Simulation summary

At the rev-vdW-DF2 level, a bilayer of GaSe-type Ga2SSe (Se-Ga-Ga-S from the bottom) on GaSe midway between AbbA BaaB and AbbA CbbC stacking (sites lettered from the bottom, anions in capitals, strained to a common lattice) (remark: not checked against measurements) shows a potential step ΔV (upper minus lower vacuum) of -265.0 mV.